Computed values

## Y5CuS4 in C2/m
r2SCAN results
volume: 21.6 Å³ per atom